Computed values

Formula & Symmetry & Method & E$_f$ [eV per atom] \\
\hline
Pb4O7 & Fd-3m & r2SCAN & -0.93 \\